Calculated properties

compound, case, method, remark, QCC C_Q for Zn-67 [MHz]
"amorphous multicomponent oxide with In, Ga and Zn cations in a mole ratio of 1:3:6", "Zn atom (bonded to 3 O at 1.83 to 2.10 Å), quenched sample no. 8, free of defects", r2SCAN with semicore states, "such values missed their lab check; a learned potential made the glass; the sign means little, as η is near 1", 52.6
In-Zn-O in the amorphous phase (In:Zn at. ratio 1:2), "Zn atom (bonded to 4 O at 1.90 to 2.14 Å), quenched sample no. 5, free of defects", r2SCAN with semicore states, such values missed their lab check; a learned potential made the glass, 26.1